DFT results

According to r2SCAN meta-GGA, HfN [Fm-3m] (lattice parameters set to TiN values) has a DOS near E<sub>F</sub> (about ±0.2 eV) of 0.234 states/eV per atom and an avg. Fermi velocity v<sub>F</sub> of 13.29 10⁵ m/s. At the DFT (PBEsol) level, Pt3In3Sn2 [Pm] (on the lattice of Pt3Cd3Sn2) shows a DOS near E<sub>F</sub> (about ±0.2 eV) of 0.339 states/eV per atom. According to rev-vdW-DF2, ZrSeTe [P-6m2] (remark: doubtful) has a DOS near E<sub>F</sub> (about ±0.2 eV) of 0.419 states/eV per atom. According to DFT (PBE), PtNi<sub>3</sub>GeSi<sub>3</sub> [Pm] (ε<sub>biax</sub> = +2% in the (010) plane, all other strains zero) has a DOS near E<sub>F</sub> (about ±0.2 eV) of 0.335 states/eV per atom, an energy relative to the unstrained structure of 11.03 meV per atom and a mean biaxial stress (tension positive) of 6.321 GPa. At the DFT (PBE) level, MnCoPd<sub>3</sub>Ni<sub>3</sub> [P4mm] (uniaxially strained by -2% along [001]) shows a DOS near E<sub>F</sub> (about ±0.2 eV) of 1.121 states/eV per atom, a spin polarisation near the Fermi level of -65.52 %, a maximum site-projected spin moment of 3.582 μB, an energy relative to the unstrained structure of 1.884 meV per atom and a uniaxial stress (+ tensile, − compressive) of -2.177 GPa. According to WC, Cu<sub>2</sub>AgSn [Fm-3m] (+0.75% biaxial strain parallel to (001)) has a DOS near E<sub>F</sub> (about ±0.2 eV) of 0.212 states/eV per atom, an avg. Fermi velocity v<sub>F</sub> of 12.46 10⁵ m/s, an energy relative to the unstrained structure of 0.165 meV per atom and a mean biaxial stress (tension positive) of 0.292 GPa. At the r2SCAN meta-GGA level, SrNbPS6 [P312] (on the lattice of SrNbSbS6) (remark: doubtful) shows a DOS near E<sub>F</sub> (about ±0.2 eV) of 0.123 states/eV per atom. At the DFT (PBE) level, Sn<sub>3</sub>Si [P3m1] shows a DOS near E<sub>F</sub> (about ±0.2 eV) of 0.091 states/eV per atom. When FePd (CuAu type, P4/mmm) is measured, the ordered moment is 2.9 μB (for Fe, ordered state). At the DFT (PBEsol) level, FePd [Pm-3m] (remark: not the ground state) shows a DOS near E<sub>F</sub> (about ±0.2 eV) of 1.444 states/eV per atom, a spin polarisation near the Fermi level of -86.26 %, an elastic stiffness coefficient c<sub>11</sub> of 128.5 GPa, an elastic stiffness coefficient c<sub>12</sub> of 210.2 GPa, an elastic stiffness coefficient c<sub>44</sub> of 83.75 GPa and a maximum site-projected spin moment of 3.033 μB. According to DFT-LDA, IrCoAl<sub>2</sub> [P4/mmm] (uniaxially strained by +1.6% along [100]) has a DOS near E<sub>F</sub> (about ±0.2 eV) of 0.371 states/eV per atom, an avg. Fermi velocity v<sub>F</sub> of 3.489 10⁵ m/s and a maximum site-projected spin moment of 0.000 μB. According to SCAN, Co3NiC2 [Pm] (+2.4% biaxial strain in the (001) plane, other dimensions held) has a DOS near E<sub>F</sub> (about ±0.2 eV) of 0.607 states/eV per atom. At the rVV10 level, FeNiB<sub>2</sub> [P2<sub>1</sub>/m] (uniaxially strained by +1.5% along [100]) shows a DOS near E<sub>F</sub> (about ±0.2 eV) of 0.384 states/eV per atom. According to DFT (PBEsol), MoCrSi<sub>2</sub> [P2<sub>1</sub>] (-0.8% biaxial strain parallel to (001)) has a DOS near E<sub>F</sub> (about ±0.2 eV) of 0.887 states/eV per atom, a spin polarisation near the Fermi level of 3.21 %, an energy relative to the unstrained structure of 2.315 meV per atom and a mean biaxial stress (tension positive) of -3.424 GPa. In experiments on unstrained Ni3Fe (Cu3Au type, Pm-3m), the ordered moment is 2.99 μB (for Fe, ordered state). According to DFT (PBE), Ni3Fe [C2/m] (+1% biaxial strain in the (001) plane, other dimensions held) (remark: doubtful) has a DOS near E<sub>F</sub> (about ±0.2 eV) of 1.254 states/eV per atom, an avg. Fermi velocity v<sub>F</sub> of 2.470 10⁵ m/s, a spin polarisation near the Fermi level of -73.88 %, a maximum site-projected spin moment of 2.754 μB and an energy relative to the unstrained structure of 2.761 meV per atom. At the rSCAN level, ZnGeAs<sub>2</sub> [R3m] (strained +5.4% in shear between [1-100] and [0001]) (remark: doubtful: the k-mesh, or the interpolation on it, may be too coarse) shows a DOS near E<sub>F</sub> (about ±0.2 eV) of 0.126 states/eV per atom. At the r2SCAN meta-GGA level, W2O3S3 [Cmmm] shows a DOS near E<sub>F</sub> (about ±0.2 eV) of 0.266 states/eV per atom. According to DFT (PBEsol), TbCuIn [P-62m] (-1.5% biaxial strain parallel to (0001)) has a DOS near E<sub>F</sub> (about ±0.2 eV) of 2.869 states/eV per atom, a spin polarisation near the Fermi level of -80.22 %, a maximum site-projected spin moment of 5.906 μB and a mean biaxial stress (tension positive) of -1.291 GPa. According to r2SCAN meta-GGA, RuNbSe<sub>4</sub> [P-6m2] has a DOS near E<sub>F</sub> (about ±0.2 eV) of 0.779 states/eV per atom. At the DFT (PBE) level, a freestanding sheet of TaSnTe<sub>4</sub> shows a DOS near E<sub>F</sub> (about ±0.2 eV) of 0.323 states/eV per atom. At the DFT (PBEsol) level, RhCoAl<sub>2</sub> [P4/mmm] shows a DOS near E<sub>F</sub> (about ±0.2 eV) of 0.369 states/eV per atom, an avg. Fermi velocity v<sub>F</sub> of 3.478 10⁵ m/s, a spin polarisation near the Fermi level of 20.13 % and a maximum site-projected spin moment of 0.227 μB. According to DFT (PBE), LiZn<sub>3</sub> [P6<sub>3</sub>/mmc] has a DOS near E<sub>F</sub> (about ±0.2 eV) of 0.259 states/eV per atom. According to DFT (PBEsol), ZnMnSb<sub>2</sub> [P4/nmm] (remark: not the ground state; doubtful) has a DOS near E<sub>F</sub> (about ±0.2 eV) of 0.739 states/eV per atom. At the PBE+SOC level, Ti<sub>4</sub>InAlC<sub>2</sub> [P-6m2] shows a DOS near E<sub>F</sub> (about ±0.2 eV) of 0.317 states/eV per atom. Experiment gives Mo (Im-3m) a shear modulus of 125.6 GPa (bcc, polycrystal, 298 K), a Young's modulus of 320 GPa (fiber), a C11 of 460 GPa (single crystal, 293 K, ultrasonic) and a C12 of 172.4 GPa (single crystal, 298 K, adiabatic). According to DFT (PBEsol), Mo has a DOS near E<sub>F</sub> (about ±0.2 eV) of 0.621 states/eV per atom, an avg. Fermi velocity v<sub>F</sub> of 7.932 10⁵ m/s, an isotropic shear modulus μ (Hill approximation) of 124.5 GPa, a VRH-averaged elastic modulus E of 325.2 GPa, an elastic stiffness coefficient c<sub>11</sub> of 491.5 GPa and an elastic stiffness coefficient c<sub>12</sub> of 173.6 GPa. At the DFT-LDA level, InGaAsBi [Pmm2] (-1.2% biaxial strain parallel to (100)) (remark: doubtful) shows a DOS near E<sub>F</sub> (about ±0.2 eV) of 0.090 states/eV per atom. At the DFT (PBE) level, Sr<sub>5</sub>In<sub>4</sub>Al [P4/mmm] shows a DOS near E<sub>F</sub> (about ±0.2 eV) of 0.555 states/eV per atom. According to DFT (PBEsol), Si<sub>5</sub>C<sub>3</sub>Ge<sub>2</sub> [I-4m2] (ε<sub>biax</sub> = +1.6% in the (001) plane, all other strains zero) has a DOS near E<sub>F</sub> (about ±0.2 eV) of 0.203 states/eV per atom and a mean biaxial stress (tension positive) of 4.309 GPa. According to r2SCAN meta-GGA, V<sub>2</sub>CSi [Pmmn] (pressurized to 3 GPa) has a DOS near E<sub>F</sub> (about ±0.2 eV) of 0.635 states/eV per atom. At the DFT (PBE) level, SnGe [Fmmm] (ε<sub>biax</sub> = +4.5% in the (001) plane, all other strains zero) shows a DOS near E<sub>F</sub> (about ±0.2 eV) of 0.487 states/eV per atom, an avg. Fermi velocity v<sub>F</sub> of 7.875 10⁵ m/s, an energy relative to the unstrained structure of 37.10 meV per atom and a mean biaxial stress (tension positive) of 4.940 GPa. At the optB86b-vdW level, CoTi [Pm-3m] shows a DOS near E<sub>F</sub> (about ±0.2 eV) of 1.187 states/eV per atom, an avg. Fermi velocity v<sub>F</sub> of 3.176 10⁵ m/s, a spin polarisation near the Fermi level of 7.35 % and a maximum site-projected spin moment of 0.623 μB. According to r²SCAN+SOC, ThGa [Cmcm] has a DOS near E<sub>F</sub> (about ±0.2 eV) of 0.856 states/eV per atom and an avg. Fermi velocity v<sub>F</sub> of 3.768 10⁵ m/s. According to LAK, CuAl2-type Ta<sub>2</sub>Ni has a DOS near E<sub>F</sub> (about ±0.2 eV) of 0.775 states/eV per atom.